Task: estimate the rev-vdW-DF2 result for RhH(PF3)4 on PF3/Rh(111) at a precoverage of 1.9 PF3/nm² (slab cell with a surface area of 1.57 nm²).
Answer: intra-adsorbate Rh–H bond length 1.83 Å